tetragonal Sn₂Pd₄Ca in I4/mcm, no. 140 by HISS -> density of states within about 0.4 eV of the Fermi level 0.289 states/eV per atom